formula, space group, case, method, remark, result
coherently strained Cu on Ag(111), -, 3 monolayers, r2SCAN+rVV10, -, work function 4.48 eV; shortest distance from the first layer to substrate Ag 2.67 Å; Bader charge per atom of the first layer 0.05 e; magnitude of the top layer's Hirshfeld spin moment per atom 0.00 μB; top layer's d-band centre relative to the Fermi level -2.14 eV
Sc3Cu4Si4, Immm, "r2SCAN structure, axes a < b < c", hybrid DFT (HSE06), -, ballistic conductance per area (across the (001) plane) 0.180 ×10¹⁵ S/m²; ballistic conductance per area (across the (100) plane) 0.307 ×10¹⁵ S/m²; ballistic conductance per area (across the (010) plane) 0.262 ×10¹⁵ S/m²; ballistic conductance per area (across the (110) plane) 0.313 ×10¹⁵ S/m²; ballistic conductance per area (across the (101) plane) 0.299 ×10¹⁵ S/m²; ballistic conductance per area (across the (011) plane) 0.258 ×10¹⁵ S/m²
unimolecular decomposition of the free AlH2(NCO) cation to H + AlH(NCO)⁺, -, -, ωB97M-V//ωB97X-D3(BJ), not checked against measurements, dissociation energy at 0 K 0.28 eV
first intermediate in the aqueous cleavage of the Si-C bond of Si(OSiH3)3-CH3 (a cluster model of a low-k organosilicate) by NH2O⁻, -, "3 further explicit waters, etchant at 1 mol/L, associative path; at this point: adduct", ωB97M-V/SMD//B3LYP-D4, -, Si-C Wiberg bond order (bond to the leaving group) 0.77; intrinsic atomic orbital charge on the central Si 1.75 e; intrinsic atomic orbital charge on the leaving C -0.90 e
gaseous SnMe2(OH)⁺, -, "singlet, cation of: hydroxodimethyltin", ωB97X-D3(BJ), -, Hirshfeld charge on the Sn atom 0.93 e; Hirshfeld charge on each methyl ligand 0.10 e; Hirshfeld charge on the hydroxo ligand -0.12 e
"single Bi adatom on suspended graphene with a tetravacancy made by removing one C atom and its three neighbours, each of its 6 edge atoms terminated by one H", -, -, r2SCAN+rVV10, not checked against measurements, barrier to pass through the sheet from where it lands 1.32 eV; barrier to pass through the sheet from its deepest site 1.42 eV
amorphous oxide with a metal composition of In:Ga:Zn = 1:1:2, -, "O atom (bonded to 1 Ga and 3 Zn at 1.85 to 2.24 Å), melt-quench model no. 6, without defects", DFT (r2SCAN), such values missed their lab check; a learned potential made the glass, quadrupole coupling C_Q of ¹⁷O -2.79 MHz; field-gradient asymmetry η 0.78
the reaction SiF2I* → SiF2* + I* on Si-terminated C54-TiSi2(111), -, -, r2SCAN+rVV10//rev-vdW-DF2, the same calculation in rev-vdW-DF2 missed its lab check, activation barrier from the adsorbed reactant 0.10 eV
gas-phase ion-pair formation e⁻ + Ti(OEt)3 → Ti(OEt)2⁺ + OEt⁻ + e⁻, -, -, B2GP-PLYP-D3(BJ)//ωB97X-D3(BJ), not checked against measurements, thermochemical threshold energy at 0 K 9.25 eV
"Ru (0001), bare", -, "tetrakis(dimethylamido)hafnium adsorbed on a full inhibitor layer of pyridine (bound by pyridine → pyridine*; 2.5 per nm²), less one molecule per cell,, surface cell area 1.57 nm²", optB88-vdW//r2SCAN+rVV10, not checked against measurements, molecular adsorption energy (negative if bound) -1.27 eV
[Ni(H3SiO4)(OH)(H2O)4] dissolved in water, -, "octahedral, triplet, ligand bound by 1 O, protonated at O ×3; ligand, in any protonation state: silicate", ωB97M-V/SMD//B3LYP-D4 with no outer waters, -, HOMO energy -9.468 eV; LUMO energy (may be a diffuse state) 0.507 eV; continuum solvation energy -203.8 kJ/mol; dipole moment 12.01 D
low-density amorphous structure of InGaZnO4 at 4.75 grams per cubic centimetre, -, "Ga atom (bonded to 5 O; to 4 O without the defect; 3.69 Å from the defect) at an O vacancy holding one H (charge -1; as H on metal; the missing O was bonded to 2 In and 1 Ga; nearest metals Ga at 1.9 Å, In at 2.0 Å, In at 2.2 Å, Zn at 3.3 Å and Zn at 3.4 Å)", DFT (r2SCAN), "such values missed their lab check; a learned potential made the glass; the structure isn't a minimum in HSE06; metals trap two of the electrons, and in HSE06 such forms are almost never as stable as charge +1", quadrupole coupling C_Q of ⁷¹Ga 9.1 MHz; field-gradient asymmetry η 0.74